First-principles data

Compound  Symmetry  Functional  Remark  Alloy formation enthalpy from the Amm2 parent compounds MgZn3Se3Te and MgZn3S3Te [meV per atom]
monoclinic ordered Mg0.25Zn0.75Se0.5S0.25Te0.25  Pm  HSE06  doubtful: it includes the strain energy of another functional's geometry  8.153